First-principles data

ordered AgBr₀.₅I₀.₅ [P4/mmm, no. 123]
functional: LDA
single-crystal elastic constant C44: 9.78 GPa
Poisson's ratio (Voigt–Reuss–Hill average): 0.383
longitudinal wave velocity of the polycrystalline aggregate: 3.286 km/s
speed of sound (shear waves, polycrystal): 1.429 km/s
Debye characteristic temperature from elastic data: 166.9 K